Q: What does r2SCAN give for Pd3Sb2S2 in I213?
A: The plasma frequency is 3.30 eV, the r.m.s. Fermi speed is 5.97 ×10⁵ m/s and the electrical resistivity times electron MFP is 29.1 ×10⁻¹⁶ Ω m².

Q: What does r2SCAN give for orthorhombic Rh6Zn5In in Immm?
A: The plasma frequency is 6.15 eV, the r.m.s. Fermi speed is 7.01 ×10⁵ m/s, the electrical resistivity times electron MFP is 9.50 ×10⁻¹⁶ Ω m², the smallest principal plasma frequency is 6.00 eV, the ħω_p (max) is 6.36 eV and the resistivity × MFP along the best axis is 9.00 ×10⁻¹⁶ Ω m².

Task: estimate the r2SCAN result for cubic Pd7Ge in Fm-3m.
Answer: plasma frequency 3.50 eV, r.m.s. Fermi speed 2.36 ×10⁵ m/s and electrical resistivity times electron MFP 10.7 ×10⁻¹⁶ Ω m²

Q: What does r2SCAN give for tetragonal Fe2WSi in P4/mmm?
A: The plasma frequency is 3.71 eV, the r.m.s. Fermi speed is 5.09 ×10⁵ m/s, the electrical resistivity times electron MFP is 18.8 ×10⁻¹⁶ Ω m², the smallest principal plasma frequency is 2.74 eV, the ħω_p (max) is 4.11 eV and the resistivity × MFP along the best axis is 15.6 ×10⁻¹⁶ Ω m².